## MoOBr4 adsorbed on the Mo(110) surface
rev-vdW-DF2 results
remark: some starts fell apart, so it may be short-lived
ΔZPE_ads: 0 eV
net Bader charge of the adsorbate: -2.09 e
adsorbate-induced work function change, one adsorbate per 1.12 nm²: 0.47 eV
highest harmonic vibrational frequency of the adsorbate: 446 1/cm

## Mo(110)/monoclinic HfO2(010)/Mo(110) with an excess of 5.6 O atoms nm⁻², Hf atom (bonded to 6 O at 2.02 to 2.19 Å and 1 Mo at 3.65 Å; 2.0 Å from the defect's centre; 3.1 Å into the monoclinic HfO2(010) from the electrode's outer plane) at an O vacancy (1.9 Å into the monoclinic HfO2(010) from the electrode's outer plane) in a stack
LAK ΔSCF on r²SCAN geometries results
remark: atoms' shifts narrowly missed their lab check; one small model of the interface; the shift's zero is unsure by a few tenths of an eV; the frozen core made Hf's shifts 21% too large in test molecules
Hf 4f core-level shift relative to the mean binding energy 3 to 5.5 Å from the metal in defect-free monoclinic HfO2(010): -0.62 eV

## Sn replacing one Se atom in isolated 1L puckered SnSe
HSE06 results
remark: an unsure charge correction; such values missed their lab check
(+2/0) CTL above the VBM: 0.35 eV
(+2/0) CTL below the CBM: 1.25 eV
charge-state transition energy E(+2/0) on the absolute vacuum scale: -4.43 eV

## In-Zn-O in the amorphous phase (In:Zn at. ratio 2:1), Zn atom (bonded to 5 O; 3.97 Å from the defect) at an O vacancy (charge 0; the missing O was bonded to 3 In; nearest metals In at 1.6 Å, In at 2.0 Å, In at 2.3 Å, In at 3.6 Å and In at 3.6 Å)
r²SCAN results
remark: not checked against measurements; a learned potential made the glass; it may ionize in a larger cell; with the core hole its sign may differ
initial-state zinc 1s core-electron binding energy minus its mean value in the film without defects: -0.45 eV
defect-induced initial-state shift in the Zn 1s binding energy of the same atom: 0.05 eV